ωB97M-V/SMD//B3LYP-D4 with 12 explicit outer waters and a learned potential's vibrations run on aqueous conversion of [Sr(SO4)(OH)(H2O)5]⁻ (dodecahedral, singlet, ligand bound by 2 sulfuryl O) to [Sr(SO4)(OH)(H2O)5]⁻ (square antiprismatic, singlet, ligand bound by 2 sulfuryl O), ligand, in any protonation state: sulfate (remark: not checked against measurements; unsure by about 10 kJ/mol) finished: standard Gibbs energy change at 25 °C = 3.0 kJ/mol